| Crystal | Case | Theory | Remark | Result |
|---|---|---|---|---|
| Co_4/Si(100)-p(2×2), clean, asymmetric dimers | putative global minimum, unreacted with the surface | HSE06+D3(BJ)//r2SCAN+rVV10 | the same calculation in r2SCAN+rVV10 missed its lab check; an atom lies within the surface; rests on an intact structure that is metastable against reacting with the surface; its magnetic state differs between methods; the flat form isn't level | average energy per atom needed to remove all atoms of the cluster from the surface to vacuum as free atoms 3.07 eV; binding energy relative to separate adsorbed clusters of 2 and 2 atoms (positive if bound) 1.14 eV |
| a 5-atom Nb cluster on bare tetragonal W2N(001), of the β-Mo2N type | lowest form found, unreacted with the surface | PBEsol | the same calculation in r2SCAN+rVV10 missed its lab check; rests on an intact structure that is metastable against reacting with the surface; the program warned about an electronic state; the surface is metastable, as it has a lower form | average energy per atom needed to remove all atoms of the cluster from the surface to vacuum as free atoms 7.13 eV |
| Ta_4/β-Si3N4(0001) (bare surface) | putative global minimum, unreacted with the surface | HSE06+D3(BJ)//r2SCAN+rVV10 | the same calculation in r2SCAN+rVV10 missed its lab check; an atom lies within the surface; rests on an intact structure that is metastable against reacting with the surface; the surface is metastable, as it has a lower form | average energy per atom needed to remove all atoms of the cluster from the surface to vacuum as free atoms 7.72 eV; binding energy relative to separate adsorbed clusters of 2 and 2 atoms (positive if bound) 0.24 eV |